Calculated properties

Formula; Space group; System; Method; Remark; Surface energy [J/m2]
(001) monoclinic CuIn₂Se₃I surface; Cm; -; r²SCAN; may be polar; 0.25
HgIn6Te4; P-1; (1-10) surface; r2SCAN+rVV10; perhaps lowered by a distortion; 0.36
(110) inverse spinel NiGa₂O₄ surface; Imma; -; r2SCAN+U; -; 1.61
Al2VO5; Cmcm; (011) surface; r²SCAN; -; 0.96
(310) monoclinic La₅Au₂ surface; C2/c; -; r²SCAN; perhaps lowered by a distortion; 0.89
(100) tetragonal Ti₂NbZn surface; I4/mmm; -; r2SCAN+rVV10; -; 2.23
(02-21) rhombohedral ordered YTe₀.₅S₀.₅ surface; R3m; -; r2SCAN+rVV10; -; 1.10
(001) tetragonal Zn₂GeSe₄ surface; I-4; -; r2SCAN+rVV10; -; 0.64
(22-1) monoclinic CuHgInTe₃ surface; Cc; -; r2SCAN+rVV10; -; 0.44
(310) cubic Tm₃GaN surface; Pm-3m; -; r²SCAN; -; 1.49
(101) stannite-type Cu₂HgGeS₄ surface; -; -; r²SCAN; -; 0.45
TiW4; C2/m; (110) surface; r²SCAN; -; 3.47
As2Te3; P21/c; (010) surface; r2SCAN+rVV10; -; 0.20
CsSb2F7; C2/c; (010) surface; r²SCAN; -; 0.15
(11-1) monoclinic TlAgCd₂Se₄ surface; Cm; -; r2SCAN+rVV10; -; 0.38
Ti3SiN2; P63/mmc; (10-12) surface; r²SCAN; -; 2.02
(110) monoclinic RaCaCrF₇ surface; P2₁/c; no spin; r2SCAN+U; -; 0.48
(100) L12 Ni₃Cu surface; -; -; r²SCAN; -; 2.32
Rb2TiTeS2; Cmcm; (201) surface; r2SCAN+rVV10; -; 0.33
(110) monoclinic RaZr₂O₅ surface; C2/m; -; r²SCAN; -; 1.06
(102) orthorhombic MoCoB surface; Pnma; no spin; r²SCAN; -; 3.83
(111) cubic Pb₂Y₂O₇ surface; Fd-3m; -; r²SCAN; may be polar; 1.03
Ca2LaIr; Pnma; (021) surface; r2SCAN+rVV10; -; 0.76
(100) tetragonal LaPd₂Sb₂ surface; P4/nmm; -; r²SCAN; -; 0.79